DFT results

Within MS2, the (110) facet of monoclinic Mo<sub>2</sub>W<sub>5</sub> [C2/m] (12.9 Å slab) is found to have an electronic density of states near the Fermi level (within about 0.2 eV) of 0.669 states/eV per atom. The (001) facet of monoclinic MoW<sub>2</sub>Ta [C2/c] (9.0 Å slab) was studied in DFT (PBEsol), where its electronic density of states near the Fermi level (within about 0.2 eV) equals 0.679 states/eV per atom.